HSE06 on r2SCAN geometries run on 4H-SiC (P63mc) at a substitutional Ga doping level of 7.6×10²⁰/cm³ (1.56% of C lattice sites), periodically repeated neutral dopants, h site coordinated by 4 Si, r2SCAN lattice constants of the pristine host, site symmetry 3m, no SOC (remark: not checked against measurements; another form is close in energy, and other methods may prefer it) finished: calculated mean energy of the second-lowest minority-spin Ga p level in the gap (above the valence band edge) = 1.68 eV, calculated bottom of the second-lowest minority-spin Ga p level in the gap (above the valence band edge) = 1.63 eV, calculated top of the second-lowest minority-spin Ga p level in the gap (above the valence band edge) = 1.75 eV, filling of the second-lowest minority-spin Ga p level in the gap = 20 %, share on Ga of the second-lowest minority-spin Ga p level in the gap = 30 %